According to r²SCAN, an In atom (neighbours O at 2.09, 2.17, 2.17, 2.23 and 2.53 Å; H at 1.86 Å; nearest metal Zn at 3.01 Å; 1.86 Å from the defect) at an O vacancy holding one H (charge +1; as H on metal; the missing O was bonded to 2 In and 1 Zn; nearest metals In at 2.1 Å, In at 2.1 Å, Zn at 2.3 Å, Ga at 2.9 Å and Zn at 3.1 Å) in amorphous InGaZnO4 (remark: such values missed their lab check, which had only other elements; a learned potential made the glass; the structure isn't a minimum in HSE06) has an indium-115 quadrupolar coupling C_Q of 202 MHz and an asymmetry η_Q of the quadrupole coupling tensor of 0.78.

At the r2SCAN+rVV10 level, the reaction BCl3(g) → BCl2* + Cl* (dissociative adsorption) at the two atoms of one dimer (bare Si and bare Si) on H/Si(001)-(2×1), H-covered everywhere but the reaction site (2.36 nm² surface cell) shows a length of the newly formed B-Si bond in the product of 2.01 Å and a length of the newly formed Cl-Si bond in the product of 2.08 Å.